{"compound": "a-Al2O3 functionalized with OH at 7.2 groups/nm²", "system": "surface Al atom (bonded to 5 O, and to N of the adsorbate; 1.9 Å below the adsorbate-free surface's top heavy atom) beside reacted Al(NMe2)3 (turned into C6H19AlN3 (with H from the slab, on Al and O)), coverage 0.90 per nm²", "method": "r2SCAN ΔSCF on r2SCAN+rVV10 geometries", "remark": "its lab check passed, but had no case like this; one small patch, and a learned potential made the glass; the surface is metastable, as it has a lower form; other products may be lower", "Al 2p3/2 chemical shift referenced to the substrate's own Al 2p3/2 line [eV]": 0.43, "ΔBE_initial(Al 2p3/2) vs. substrate peak [eV]": 0.52, "final-state contribution to the Al 2p3/2 core-level shift relative to the substrate peak [eV]": -0.09}